Benchmark for RbBrO4 (Pnma)

Density. Calculations give 3.51 g/cm³ with DFT-r2SCAN and 3.301 g/cm³ with DFT-HSE06. In the lab it is 3.68 g/cm³ (298 K).